- monoclinic As2Se2S (space group #12), S self-interstitial, defect formation energy minimized over growth conditions: r²SCAN+rVV10 with HSE06 band edges (remark: further charges may be stable) formation energy ΔEf with the Fermi level at the center of the bandgap 0.84 eV
- PdTiO4 (space group I41md), F on O's site, site 8b at 0 0.3 0.5, in equilibrium with the phases into which the crystal would decompose: r²SCAN with HSE06 band edges (remark: further charges may be stable) charge-state +1 formation energy (EF at the VB maximum) -1.04 eV
- tetragonal Ag2CdO4 (space group #88), Ag-site vacancy: r²SCAN with HSE06 band edges charge-state transition level (0/-) referenced to the VBM 1.64 eV, charge-state transition level (0/-) under the CBM 0.51 eV
- α-cristobalite GeO2 (space group P41212), Ga on Ge's site: r²SCAN with HSE06 band edges PL FWHM (300 K, electron capture, initial charge 0) 0.70 eV